DFT results

Mn3Pt(111) surface [#221] (4.1 Å thick) was studied in PBEsol, where its E_surf equals 2.4 J/m2.
Within PBEsol, a neutral vacancy on the Nb sublattice (VNb) in a sheet of InNbO3 (30-atom host supercell) is found to have an electron affinity χ of 4.7 eV.
Within PET-MAD-S 1.6 (machine-learned potential), MoNbP3Ta(010) surface [#38] (4.9 Å thick) (remark: doubtful: the cells may differ in a second way, such as a distortion that only some of them made, so their differences needn't come from the stated change) is found to have an E_surf of 2.3 J/m2.
Within PBEsol, a neutral Cr vacancy (site 2 of 2) in MnCr2GeSe6 [R3] (30-atom cell, from the pure elements) is found to have a defect formation energy of 1.0 eV.
AgScTe2(001) surface [#113] (18.2 Å thick) was studied in mBEEF (remark: doubtful: it includes the strain energy of another functional's geometry), where its E_surf equals 0.3 J/m2.
A La dopant on a Sr site (LaSr) in Al4BaSr [#216] (1 of 4 replaced) was studied in WC (remark: doubtful: it includes the strain energy of another functional's geometry), where its energy of substitution equals -0.7 eV.
A Sb dopant on an O site (SbO) in AgCNO [#11] (1 of 8 replaced) was studied in TASK, where its total magnetization of the cell equals 0.997 Bohr magnetons.
Within PBEsol, a Se dopant on a Br site (SeBr) in BrInO4Sb2 [#123] (1 of 4 replaced) is found to have an energy of substitution of 1.9 eV.
Within MACE-MPA-0 (machine-learned potential), a neutral interstitial C atom (C_i) in BiSc2Te [#160] (28-atom supercell, elemental reference states) is found to have a defect formation energy of 1.6 eV.
Within MS-B86bl, ZrTiPt2Pd4 [P4/mmm] (remark: doubtful: it includes the strain energy of another functional's geometry) is found to have a mixing energy relative to ZrPtPd2 and TiPtPd2 in the P4/mmm structure of 6.434 meV atom⁻¹.
Within PBEsol, a neutral Lu-on-Ir antisite defect (LuIr) in Ir2Lu2O7 pyrochlore (44-atom supercell, elemental reference states) is found to have a defect formation energy of -6.1 eV.
A neutral Ca vacancy in Ca3Ni4Si4 [I-43m] (33-atom cell, from the pure elements) was studied in HSE06 (remark: doubtful: it includes the strain energy of another functional's geometry), where its defect formation energy equals 2.3 eV.
BaCoNd2O5 [#71] was studied in HSE06, where its total magnetic moment per atom equals 1.0 μB/atom.
A Bi dopant on a Sn site (BiSn) in Ba4LaO12Sn3 [#229] (1 of 6 replaced) was studied in r2SCAN, where its mean density of states in a window of roughly ±0.4 eV centred on EF equals 0.550 states/eV per atom.
The (100) surface of Tl2ZnSnSe4 [I-42m] (4.0 Å film) was studied in HSE06, where its E_surf equals 0.2 J/m2.
La5MgSc2 [#107] was studied in SCAN+rVV10, where its mean density of states in a window of roughly ±0.4 eV centred on EF equals 1.180 states/eV per atom.
K substituting for Rb in orthorhombic Rb2AsH [Cmcm] (substituted fraction x = 1/16) was studied in DD-RSH-CAM, where its theoretical largest energy gap near the Fermi level equals 2.561 eV and its theoretical highest occupied to lowest unoccupied eigenvalue gap equals 2.561 eV.
Within HSE06, a neutral Ti-on-Ta antisite defect (TiTa) (8-fold site) in TaTi [#123] (32-atom host supercell) is found to have a mean density of states in a window of roughly ±0.4 eV centred on EF of 1.259 states/eV per atom.
Within PBEsol, As4CaCo4La(101) surface [#123] (7.4 Å thick) is found to have a mean density of states in a window of roughly ±0.2 eV centred on EF of 0.600 states/eV per atom and a max. atomic spin moment ms of 0.000 Bohr magnetons.
Within PBEsol, Cu2Hf3PtZn3(10-10) surface [#189] (11.8 Å thick) is found to have an E_surf of 2.3 J/m2.
CoMgZn12(110) surface [#12] (11.7 Å thick) was studied in BEEF-vdW (remark: doubtful: it includes the strain energy of another functional's geometry), where its E_surf equals 0.9 J/m2.
Within mBEEF, BiFeSc4(001) surface [#15] (10.3 Å thick) is found to have a workfunction of 3.3 eV.
Within PBEsol, Sb2SiZr6 [#157] (remark: doubtful: the average over energy may be far from the value at the Fermi level itself, and can even change the other way) is found to have a mean density of states in a window of roughly ±0.4 eV centred on EF of 0.621 states/eV per atom.
AsCuLi2 [#63] was studied in PET-MAD-S 1.6 (machine-learned potential), where its atomic volume equals 16 Å^3/atom.